Computed values

With harmonic transition-state theory on rev-vdW-DF2, we obtain for the reaction Mo(CH3C(CH2)(CH3)N)((CH3)3CN)* → Mo((CH3)3CN)* + CH3C(CH2)(CH3)N* on Mo(111) (remark: this method missed its lab check on barriers) a log10 of the forward rate constant in s⁻¹ (200 °C) of 0.4, a log10 of the forward rate constant in s⁻¹ (300 °C) of 2.6, a log10 of the forward rate constant in s⁻¹ (400 °C) of 4.2 and a log10 of the backward rate constant in s⁻¹ (300 °C, per site at unit coverages) of 7.4.
Calculations on a Zn atom (bonded to 4 O; 3.40 Å from the defect) at an O vacancy (charge 0; the missing O was bonded to 1 In, 1 Ga and 1 Zn; nearest metals Ga at 1.5 Å, In at 1.7 Å, Zn at 2.3 Å, In at 3.2 Å and Zn at 3.4 Å) in amorphous oxide with a metal composition of In:Ga:Zn = 4:2:3 with LAK on r²SCAN geometries (remark: such values missed their lab check; a learned potential made the glass) yield a quadrupole coupling C_Q of ⁶⁷Zn of -22.1 MHz.